First-principles data

| formula | symmetry | method | result |
|---|---|---|---|
| NbSTe | R3m | PBE+D3(BJ) | N(E) within ~0.2 eV of EF 1.055 states/eV per atom; average Fermi velocity 2.057 10⁵ m/s |
| CdInScO4 (cadmium indium scandium oxide) | R3m | DFT-r2SCAN | calculated band gap 1.71 eV |